DFT results

crystal, space group, functional, remark, heat of formation [eV atom⁻¹]
TaNbMo2, F-43m, r2SCAN, -, -0.09
Al4S4TeSe, Imm2, PBEsol, -, -0.92
K2ThSnS4, P2/m, r2SCAN, -, -1.60
LaNiGa3, I4mm, LAK, -, -0.63
FeVF6, Fm-3m, r2SCAN, not the ground state, -2.88
LiCdIrH6, F-43m, N12, -, -0.10
ScGa2N3, Immm, PET-OMat-S (machine-learned potential), -, -0.65
Mg3TiRh4, R-3m, LDA, -, -0.64
In3AsS2, Immm, SevenNet-0 (machine-learned potential), -, -0.35
Hf4S5Te3, Pm, r2SCAN+D3(BJ), -, -1.54
Y3Zn2Al, P4/mmm, r2SCAN, -, -0.43
CsRb2AsF6, R3, WC, doubtful: it includes the strain energy of another functional's geometry, -2.49
SrBe2PAs, I4mm, r2SCAN, -, -0.78
HfTi2In3, P-3m1, HSE06, doubtful: it includes the strain energy of another functional's geometry, -0.04
Ba2BiTaO6, R-3, HSE06, -, -2.58
RuPt2Zn, I-4m2, PBEsol, -, -0.10
MoSbBi, I4/mmm, LDA, -, 0.09
Sn2Au4SbBi, I4/mmm, HSE06, doubtful: it includes the strain energy of another functional's geometry, -0.01
Cu2AlSi, Fm-3m, TM, -, 0.08
AuPdAgIn, Pmmm, HSE06, -, -0.36
ZrTiNbN3, P3m1, PBEsol, -, -1.66
BaCu2HfTe4, I222, BLYP, doubtful: it includes the strain energy of another functional's geometry, -0.74
SrMgPtGe2, I-4m2, PET-OMat-S (machine-learned potential), -, -0.64
Au6In, C2/m, PET-OMAD-S (machine-learned potential), -, -0.08
ZnInAsS, R3m, HSE06, -, -0.55
Ag2SnSSe2, Cmc2_1, PET-MAD-S 1.6 (machine-learned potential), -, -0.29
LiTiRuAs, F-43m, LDA, -, -0.63
TiVC, I-42d, optB88-vdW, doubtful: it includes the strain energy of another functional's geometry, -0.65
CaAg2Se2, P-3m1, vdW-DF2, -, -0.90
Ag3Al, I4/mmm, LDA, -, -0.11
Ga2AlBP4, Amm2, r2SCAN, -, -0.39
calcium magnesium oxide, P4/nmm, MS2, -, -2.76